DFT results

When BaCuBSe$_{3}$ (#12) is calculated with r2SCAN+rVV10 (remark: has imaginary modes), the largest imaginary phonon frequency is -19 1/cm, the frequency of the highest phonon mode is 775 1/cm and the highest Γ-point LO phonon wavenumber is 775 1/cm.
When tetragonal Ru$_{2}$Ge$_{3}$ is calculated with r²SCAN (remark: has imaginary modes), the largest imaginary phonon frequency is -17 1/cm, the frequency of the highest phonon mode is 351 1/cm and the highest Γ-point LO phonon wavenumber is 351 1/cm.